We ran r²SCAN on an In atom (bonded to 5 O; 3.44 Å from the defect) at an O vacancy holding one H (charge +1; as H on metal; the missing O was bonded to 1 In, 1 Ga and 1 Zn; nearest metals Ga at 2.0 Å, Zn at 2.0 Å, In at 2.5 Å, Zn at 3.2 Å and In at 3.4 Å) in amorphous InGaZnO4 (remark: such values missed their lab check, which had only other elements; a learned potential made the glass) and found that its QCC C_Q for In-115 is 220 MHz and its quadrupolar asymmetry is 0.45.